DFT results

compound  space group  case  method  remark  result
monoclinic Cd1 Mg2 Te3  Cc, monoclinic  -  r²SCAN+rVV10  -  theoretical E<sub>P</sub> at the smallest direct gap 12.02 eV; theoretical absorption onset relative to the band gap 0.04 eV
tetragonal Cu1 N2 P1  I-42d, tetragonal  -  r2SCAN  -  theoretical E<sub>P</sub> at the smallest direct gap 0.00 eV
tetragonal Ba1 F1 Mn1 P1  P4/nmm, tetragonal  gap: HSE06, wavelength: 248, thickness: 500  r2SCAN  -  theoretical E<sub>P</sub> at the smallest direct gap 2.13 eV
orthorhombic Ge2 Mg1 O5  Pbam, orthorhombic  -  r2SCAN  -  theoretical E<sub>P</sub> at the smallest direct gap 0.00 eV
monoclinic Cu2 Ni1 O5 Si1  C2/m, monoclinic  -  r²SCAN+U  -  theoretical E<sub>P</sub> at the smallest direct gap 0.01 eV; theoretical absorption onset relative to the band gap 0.21 eV; double refraction for 589 nm light 0.091; 589 nm refractive index 2.25
monoclinic Ag1 Ga1 Mg1 Se3  Cm, monoclinic  -  r²SCAN+rVV10  -  theoretical E<sub>P</sub> at the smallest direct gap 1.39 eV
orthorhombic Li2 O6 Te1 Ti1  Pnn2, orthorhombic  -  r2SCAN  -  theoretical E<sub>P</sub> at the smallest direct gap 0.03 eV
CdIn2Se4  I-42m  -  r2SCAN  -  theoretical E<sub>P</sub> at the smallest direct gap 5.21 eV
Mg3CdSe4  P-43m  -  r²SCAN+rVV10  -  theoretical E<sub>P</sub> at the smallest direct gap 11.21 eV
monoclinic Ge1 N3 P1  Cc, monoclinic  -  r2SCAN  -  theoretical E<sub>P</sub> at the smallest direct gap 1.45 eV
NdS2  P21/c  -  r2SCAN  4f levels left out  theoretical E<sub>P</sub> at the smallest direct gap 0.00 eV
triclinic Ba1 Ga2 S6 Si1  P1, triclinic  -  r2SCAN  -  theoretical E<sub>P</sub> at the smallest direct gap 0.13 eV
rhombohedral As3 Bi1 Te6  R3m, rhombohedral  gap: HSE06, wavelength: 193, thickness: 500  r2SCAN  -  theoretical E<sub>P</sub> at the smallest direct gap 6.07 eV
CaSn2O5  Pbam  -  r2SCAN  -  theoretical E<sub>P</sub> at the smallest direct gap 0.61 eV
Ba2MgGe2O7  P-421m  gap: HSE06, wavelength: 193, thickness: 500  r2SCAN  -  theoretical E<sub>P</sub> at the smallest direct gap 0.44 eV
orthorhombic O3 V2  Ibca, orthorhombic  -  r²SCAN+U  -  theoretical E<sub>P</sub> at the smallest direct gap 0.00 eV; theoretical absorption onset relative to the band gap 0.29 eV; double refraction for 589 nm light 0.133; 589 nm refractive index 2.37